compound; space group; functional; remark; density [g/cm³]; experiment
Ge4 La2 Ni1 Rh3; P-4m2; r2SCAN; -; 8.45; -
C10H18N2O3; P21; r2SCAN+rVV10; -; 1.33; -
P3 Si1 Ti2; P-4m2; r2SCAN; -; 4.19; -
HfP2O7; Pnnm; r2SCAN; -; 3.78; HfP2O7 (Pa-3): density = 4.278 g/cm³ (X-ray)
N1 Sn1 Te1; P21/c; r2SCAN+rVV10; -; 4.48; -
YAg2Au4Al; R-3m; r2SCAN; elastically unstable; 12.6; -
B2 Mn1 O6 Sr2; R-3m; r2SCAN+U; -; 4.41; -
As1 Ga1 Se5 Sr2; Cmc21; r2SCAN+rVV10; -; 5.15; -
As1 Au1 O8 P2; C2/m; r2SCAN; -; 4.67; -
S1 Sc1 Se1; P21; r2SCAN; -; 4.13; -
Sr3CaRe2N6; P-3m1; r2SCAN; elastically unstable; 5.55; -
Au1 Ba2 La1; P4mm; r2SCAN; -; 5.88; -
Mo2Fe21B6; Fm-3m; r2SCAN; -; 7.84; -
Cu1 La1 P2 Pd1; I-4m2; r2SCAN; -; 7.20; -
Cl6 K1 Pu2; P-31m; r2SCAN+rVV10; -; 4.23; -
O6 S1 Zr1; Pnma; r2SCAN; -; 3.28; -